DFT results

crystal & space group & case & method & calculated energy of the lowest optically active exciton (with E$_g$ from G0W0) [eV] \\
\hline
C$_6$O$_2$F$_4$ & P2$_1$/c, monoclinic & gap: G0W0 & the Bethe-Salpeter equation (on r²SCAN's bands, from G0W0's gap) & 3.50 \\
wurtzite LiI & - & gap: G0W0 & the Bethe-Salpeter equation (on r²SCAN's bands, from G0W0's gap) & 6.12 \\
monoclinic TaInO$_4$ & - & gap: G0W0 & the Bethe-Salpeter equation (on r²SCAN's bands, from G0W0's gap) & 5.26 \\
Ga$_2$TeS$_2$ & I4$_1$md, tetragonal & gap: G0W0 & the Bethe-Salpeter equation (on r²SCAN's bands, from G0W0's gap) & 3.55 \\
LiGaS2 & Pna21 & gap: G0W0 & the Bethe-Salpeter equation (on r²SCAN's bands, from G0W0's gap) & 4.68 \\